Calculations on In4As2PSb (I-4) (+2% biaxial strain in the (001) plane, other dimensions held) with sX-LDA yield an E(ε) − E(0) of 9.058 meV atom⁻¹ and an avg. in-plane stress (+ = tension) of 2.402 GPa.

Calculations on BaAl₂O₄ (Ama2, orthorhombic) (-1% (001) biaxial strain) with r2SCAN yield an E(ε) − E(0) of 1.876 meV atom⁻¹ and an avg. in-plane stress (+ = tension) of -2.050 GPa.